Simulation summary

compound, symmetry, method, result
Ba3ScNb2O9, P-3m1, r2SCAN meta-GGA, resistivity times mean free path along worst axis 27.7 ×10⁻¹⁶ Ω m²
C10H10Cl2, P2_1, r2SCAN+rVV10, elastic constant (C11) 18.1 GPa; elastic constant (C12) 9.8 GPa; elastic constant (C13) 7.4 GPa; elastic constant (C22) 26.2 GPa; elastic constant (C23) 2.3 GPa; elastic constant (C33) 28.7 GPa
TlTiVCl6, C2/c, r2SCAN+U+rVV10, mean Bader basin volume (Tl) 32.9 Å³; mean Bader basin volume (Ti) 9.6 Å³; mean Bader basin volume (V) 11.3 Å³; mean Bader basin volume (Cl) 30.5 Å³
Rb3PaO4, Cmmm, HSE06 hybrid DFT, calculated least direct gap 3.86 eV; calculated band gap with spin-orbit coupling 3.73 eV; calculated least direct gap with spin-orbit coupling 3.73 eV
NaAgNpCl6, P-31c, r2SCAN+rVV10, electron density of states mass 15 m_e; effective density of conduction states at 300 K 1.5e+21 per cm³; distance to the next conduction band of its spin 0.00 eV; distance to the conduction bottom of the other spin 0.54 eV; hole mass 6.1 m_e; hole density of states mass 5.7 m_e
Ti2MoRu, P4/mmm, r2SCAN meta-GGA, mean Bader charge (Ti) 1.26 e; mean Bader charge (Mo) -1.01 e; mean Bader charge (Ru) -1.51 e
Zr3TaN4, R-3m, r2SCAN meta-GGA, interband ε2 (3 eV) 1.4; interband ε2 (5 eV) 3.5
Ba3YPt2O9, P-3m1, r2SCAN meta-GGA, states at the Fermi level 0.56 per eV per atom